[r2SCAN+rVV10] anti-Ruddlesden–Popper As2Ba4O(101) surface, a half layer of BaO termination above Ba: direction-averaged surface stress (tensile positive) = 0.5 N/m
[r²SCAN] GaPdRuSc(100) surface in No. 216, a half layer of RuPd termination above ScGa: shift of the outer Ru atoms toward the vacuum, relative to the slab midplane = -0.28 Å, shift of the outer Pd atoms toward the vacuum, relative to the slab midplane = -0.23 Å
[r²SCAN] ScMn4Al8 in I4/mmm, (110) surface, ending in half a plane of Mn over 2 Al: work function φ = 4.40 eV
[r2SCAN+rVV10 with HSE06 band edges] AsCdCsSe3 in No. 14, Sn_As: number of unpaired electrons (q = +1) = 0.00, number of unpaired electrons (q = 0) = 1, number of unpaired electrons (q = -1) = 0.00
[HSE06] Lu2O11Ti4 in No. 15, Ti_i: acceptor ionization energy (0/−1) = 4.26 eV, acceptor level (0/−1) below E_c = 0.54 eV
[r²SCAN] Mn5Sn7(100) surface in No. 107, a half layer of Sn termination above a half layer of Mn and Mn and, on the other side, a half layer of Mn termination above a half layer of Sn and Mn3Sn3: mean surface energy γ = 0.80 J/m², isotropic part of the mean tensile surface stress = 0.9 N/m
[r2SCAN with HSE06 band edges] bridgmanite (MgSiO3) in Pnma, F on O's site, site 4c at 0.47 0.25 0.6 (remark: further charges may be stable): transition level (+1/−1) above E_v = 7.07 eV, transition level (+1/−1) below E_c = 0.87 eV
[HSE06] BN in F-43m, Be on B's site next to a vacancy of B (remark: Be_B–v_B can rearrange into a lower defect): acceptor ionization energy (0/−1) = 0.98 eV, acceptor level (0/−1) below E_c = 4.81 eV, double acceptor level (−1/−2) above E_v = 2.73 eV, double acceptor level (−1/−2) below E_c = 3.07 eV
[HSE06] Cs2F7Pa(10-1) surface in No. 15, F termination above Cs, from the bulk band edges: conduction band minimum below the vacuum level = 2.45 eV
[r2SCAN with HSE06 band edges] B2Ba2MgO6 in No. 166, Ba_Mg (remark: further charges may be stable): zero-phonon line energy E_ZPL for capture of a hole by the defect with charge -1 = 5.61 eV, relaxation energy E_rel (hole capture, initial charge -1) = 1.05 eV, ⟨ħω⟩ (h⁺ capture, initial q = -1) = 58 meV, classical hole capture barrier from the configuration coordinate diagram (initial charge -1) = 4.92 eV, vertical emission energy for radiative hole capture by the -1 state = 4.55 eV, emission bandwidth at room temperature for hole capture by a center of charge -1 = 0.65 eV
[r²SCAN] α-quartz GeO2(01-11) surface in No. 152, O termination above GeO, from the bulk band edges: VBM depth below vacuum = 10.16 eV
[r2SCAN+U] NiV2O6 in C2/c, (11-1) surface, ending in O over V, from the bulk band edges: VBM depth below vacuum = 8.65 eV
[HSE06] Ho(TeO3)Cl in Pnma, (010) surface, ending in O over HoTeOCl, from the bulk band edges (remark: 4f levels left out): VBM depth below vacuum = 8.17 eV
[HSE06] anatase (O2Ti), Al_Ti: acceptor ionization energy (0/−1) = 0.74 eV, acceptor level (0/−1) below E_c = 2.90 eV
[r²SCAN] In3Ir in No. 62, Va_In^{0}, 8d site (0.17, 0.55, 0.86), In-rich conditions: defect formation energy without geometry optimisation = 1.85 eV, change in net magnetic moment = 0.0 Bohr magnetons
[HSE06] Ga2S2Se(110) surface in No. 109, Ga termination above a half layer of S and Se, from the bulk band edges: VBM depth below vacuum = 6.45 eV
[HSE06] Ba2MoO5 in P1, (011) surface, ending in O (out of BaO) over O, MoO, Ba (out of BaO) and O, from the bulk band edges: conduction band minimum below the vacuum level = 2.29 eV
[r2SCAN+rVV10 with HSE06 band edges] MgCdTeSe in R3m, Te on Se's site, in the growth that favours it most (remark: Its formation energy is below zero at every Fermi level, so either the crystal takes up this defect in bulk, or a competing phase that would limit it isn't listed): formation energy for E_F in the middle of the band gap = -0.35 eV
[r²SCAN] CoScSi(101) surface in No. 62, ScSi termination above Sc: surface energy per unit area = 1.58 J/m²
[HSE06] CdO in Fm-3m, O vacancy (remark: further charges may be stable): double donor level (+2/+1) above E_v = 0.87 eV, double donor level (+2/+1) below E_c = 0.03 eV, donor level (+1/0) above E_v = 0.90 eV, donor ionization energy (+1/0) = 0.00 eV
[r²SCAN] CaGa4O7 in C2/c, (110) surface, ending in O over Ga and O: surface energy per unit area = 1.29 J/m²
[r²SCAN] Cu2InMn(100) surface in No. 225, a half layer of Cu termination above MnIn: work function φ = 4.42 eV
[r2SCAN with HSE06 band edges] Ba3O9Sb2Sr in No. 2, Va_Ba, atomic position 2i: 0.36, 0.68, 0.6: double acceptor level (−1/−2) above E_v = 1.51 eV, double acceptor level (−1/−2) below E_c = 3.61 eV
[r²SCAN] ZnNi(CN)4 in P42/mcm, (100) surface, ending in half a plane of Zn over 2 N: shift of the outer Zn atoms toward the vacuum, relative to the slab midplane = -0.28 Å
[r²SCAN] Ba12O19V4(111) surface in No. 12, O termination above 2 O: work function φ = 1.71 eV
[r2SCAN+rVV10 with HSE06 band edges] ordered CdTe0.25Se0.75 in No. 215, Va_Se (remark: further charges may be stable): transition level (+2/0) above E_v = 0.90 eV, transition level (+2/0) below E_c = 0.50 eV
[r2SCAN with HSE06 band edges] NaPZn in No. 129, P_Zn (remark: further charges may be stable): number of unpaired electrons (q = +3) = 0.00, number of unpaired electrons (q = +2) = 1, number of unpaired electrons (q = +1) = 0.00, number of unpaired electrons (q = -1) = 0.00, number of unpaired electrons (q = -3) = 0.00
[r²SCAN] O5Ta2(110) surface in No. 59, O termination above TaO, from the bulk band edges: conduction band minimum below the vacuum level = 4.06 eV; vs lab value: O5Ta2 (phase not stated): electron affinity = 3.3 eV
[r²SCAN] α-CN2Sr(100) surface in No. 62, N termination above C, from the bulk band edges: VBM depth below vacuum = 5.00 eV
[r²SCAN] O20Sn7Ti3 in No. 65, Va_O^{0}, under O-rich conditions, 4i site with fractional coordinates 0, 0.3, 0: defect formation energy without geometry optimisation = 4.96 eV, change in net magnetic moment = 0.0 Bohr magnetons
[HSE06] In2Li2Se6Si in No. 9, Cr_Li, 4a (0, 0.1, 0): donor level (+1/0) above E_v = 1.85 eV, donor ionization energy (+1/0) = 0.60 eV
[r²SCAN] CrB-type ScSi in Cmcm, (010) surface, ending in Sc over Si: shift of the outer Sc atoms toward the vacuum, relative to the slab midplane = -0.12 Å